PET-OMat-S (machine-learned potential) predicts that a neutral vacancy on the Co sublattice (V_Co) (site 2 of 2) in Co₃NiSi₈ (I4/mmm) (24-atom supercell, referenced to the pure elements) has a defect formation enthalpy ΔH_f of 2.62 eV.

GGA-PBE gives the neutral H interstitial (Hᵢ) in w-boron arsenide (36 atoms per supercell) a largest host-atom relaxation distance of 0.596 Å.

MACE-MPA-0 (machine-learned potential) predicts that Li₁₆TaNbP₈O (R3) has an E_f of -0.83 eV per atom.

r²SCAN predicts that a neutral vacancy on the W sublattice (V_W) (next to 5 S and 1 Te) in a sheet of W₃S₅Te (27-atom supercell, referenced to the pure elements) (remark: doubtful: it includes the strain energy of another functional's geometry) has a defect formation enthalpy ΔH_f of 5.97 eV.

PBE+D4 predicts that the (010) surface of KLaC₂O₆ (Cm) (5.2 Å slab) has a VBM depth below vacuum of 6.24 eV.

revPBE predicts that the (100) surface of HInO₂ (Pmn2₁) (4.9 Å slab) (remark: doubtful: it includes the strain energy of another functional's geometry) has a surface formation energy of 1.15 J/m^2.

MACE-MPA-0 (machine-learned potential) predicts that a neutral vacancy on the Al sublattice (V_Al) (site 4 of 7) in Al₇P₆As (Cm) (42-atom supercell, referenced to the pure elements) has a defect formation enthalpy ΔH_f of 3.48 eV.

GGA-PBEsol gives the (11-20) surface of lanthanum yttrium oxide (LaYO₃) (P3m1) (3.8 Å slab) an electron affinity χ of 1.49 eV.

GGA-PBE gives CsRb (P4/mmm) an electronic DOS in a window of about ±0.2 eV centered on the Fermi energy of 0.985 states/eV per atom.

GGA-PBEsol gives the (10-10) surface of wurtzite aluminum nitride (P6₃mc) (8.1 Å slab) an electron affinity χ of 3.17 eV. In experiments on AlN (wurtzite, P63mc), the electron affinity is 1.9 eV (298 K).

WC gives Cr3Si-type Nb₃Sb (remark: doubtful: it includes the strain energy of another functional's geometry) an E_f of -0.32 eV per atom.

GGA-PBE predicts that a neutral vacancy on the Ru sublattice (V_Ru) in ruthenium aluminide (RuAl) (P4/mmm) (biaxial ε_∥ = -2.4% on (001), 32 atoms/cell) has an electronic DOS in a window of about ±0.4 eV centered on the Fermi energy of 0.697 states/eV per atom.

MS2 predicts that Ge substituting for Ga (site 2 of 2) in Ga3AlAs4 (P-42m) (under -1.2% of biaxial strain in the (001) plane, 1 in 12) (remark: doubtful: it includes the strain energy of another functional's geometry) has an energy of substitution of 1.56 eV.

GGA-PBEsol gives Ni2CuZn (Fm-3m) a cell parameter a of 5.618 Å, a D_calc of 9.225 g/cm^3, a mean nearest-neighbor separation of 2.433 Å and a shortest interatomic contact of 2.433 Å.

revPBE predicts that Be₄Zn₆SeS₃Te₆ (Pm) (remark: doubtful: it includes the strain energy of another functional's geometry) has an E_f of -0.50 eV per atom.

LDA gives δ-molybdenum mononitride (P6₃mc) an electronic DOS in a window of about ±0.4 eV centered on the Fermi energy of 0.387 states/eV per atom.

GGA-PBE gives the (110) surface of B19 MoIr (Pmma) (7.1 Å slab) a vacuum work function of 4.51 eV.

optB88-vdW gives Ca2As5P (Cm) an average volume per atom of 23.3 Å3/atom.

r²SCAN predicts that rhombohedral nickel carbide (remark: doubtful: it includes the strain energy of another functional's geometry) has an E_f of 0.05 eV per atom. In the lab, Ni3C (hexagonal, R-3c) shows a formation enthalpy of 36 kJ/mol (298 K).

r2SCAN+rVV10 predicts that Ge₂SeTe (Pmc2₁) has an orientationally averaged effective hole mass (harmonic average) of 0.471 m_0.

vdW-DF-cx gives a 2D slab of WSSe (P-3m1) (2-layer stack) an electron affinity χ of 3.56 eV.

r2SCAN+D3(BJ) gives the (0001) surface of Na (P63/mmc) (15.5 Å film) a vacuum work function of 2.93 eV. In experiments on Na (phase not stated), the work function is 2.75 eV (polycrystal or average over low-index faces).

GGA-PBE gives C14 ZrAl2 (P63/mmc) a cell parameter a of 5.288 Å, a c of 8.774 Å, a D_calc of 4.538 g/cm^3, a mean nearest-neighbor separation of 2.773 Å and a shortest interatomic contact of 2.580 Å. Experiment gives it a = 5.282, c = 8.748 Å (Zn2Mg type) and a density of 4.56 g/cm³ (C14, MgZn2 type Laves phase, calculated from X-ray cell).

Stillinger-Weber (force field) predicts that the (110) surface of zinc-blende CdS (F-43m) (18.8 Å film) has a surface formation energy of 0.92 J/m^2.